* ScV2B6 (space group P6/mmm): DFT (PBEsol) density of states within about 0.2 eV of the Fermi level 0.301 states/eV per atom, shear modulus (Hill average) 247.7 GPa, Young's modulus (Hill average) 564.7 GPa, elastic constant C11 652.2 GPa, elastic constant C12 81.31 GPa, elastic constant C13 118.5 GPa
* SrFeCoSi₂, (100) film, about 12 Å thick, with Ca for the outermost Sr: DFT (PBEsol) density of states within about 0.2 eV of the Fermi level 0.648 states/eV per atom, spin polarisation near the Fermi level -6.21 %, largest spin moment on one atom 1.744 μB
* (001) CaNiGa₂ surface (space group Cmcm), 17.2 Å film: DFT (LDA) density of states within about 0.2 eV of the Fermi level 0.512 states/eV per atom
* (101̄0) Zr₂V₃Pt surface (space group P6₃/mmc), 13.2 Å film: vdW-DF3-opt1 density of states within about 0.2 eV of the Fermi level 1.262 states/eV per atom
* (001) rock-salt uranium monoarsenide surface, 17.1 Å film: rVV10 density of states within about 0.2 eV of the Fermi level 2.205 states/eV per atom, spin polarisation near the Fermi level 72.25 %, largest spin moment on one atom 2.062 μB
* (001) GaAl₂PAs₂ surface (space group Immm), 22.7 Å film: DFT (r2SCAN) density of states within about 0.2 eV of the Fermi level 0.339 states/eV per atom
* Mn3Fe (space group I4/mmm): DFT (r2SCAN) (remark: doubtful) density of states within about 0.2 eV of the Fermi level 0.726 states/eV per atom, spin polarisation near the Fermi level -15.42 %, largest spin moment on one atom 2.467 μB
* Nb2Pd (space group Fmmm), (100) surface, 9.0 Å film: mBEEF density of states within about 0.2 eV of the Fermi level 1.099 states/eV per atom
* Ni2GaP, (010) film, about 8 Å thick (on the ordered crystal's own axes), with As for the outermost P: HISS+SOC density of states within about 0.2 eV of the Fermi level 0.358 states/eV per atom
* Mg5Bi (space group R32), (10-10) surface, 6.4 Å film: r2SCAN+D3(BJ)-ATM (remark: doubtful) density of states within about 0.2 eV of the Fermi level 0.356 states/eV per atom
* (001) Ca₄Mg surface (space group P4̄2₁c), 7.7 Å film: WC density of states within about 0.2 eV of the Fermi level 1.152 states/eV per atom
* (112̄0) TaNbInC surface (space group P6̄m2), 4.7 Å film: DFT (r2SCAN) density of states within about 0.2 eV of the Fermi level 0.447 states/eV per atom
* Y5RuCu4 (space group P4/mmm), (110) surface, 4.8 Å film: DFT (PBEsol) (remark: doubtful) density of states within about 0.2 eV of the Fermi level 0.836 states/eV per atom
* Hf₂Rh₂Au (space group P4/mbm): optB86b-vdW (remark: doubtful) density of states within about 0.2 eV of the Fermi level 0.769 states/eV per atom
* (100) double perovskite Ba₂CaReO₆ surface (space group I4/m), 11.8 Å film: r2SCAN+SOC density of states within about 0.2 eV of the Fermi level 0.526 states/eV per atom
* (110) Sc₅ZrAu₄ surface (space group P4/mmm), 9.4 Å film: r2SCAN+SOC density of states within about 0.2 eV of the Fermi level 0.873 states/eV per atom